Computed values

crystal	space group	case	theory	work function φ [eV]
DyNiGe	Pnma	(101) facet, spin-paired calculation	r²SCAN	3.02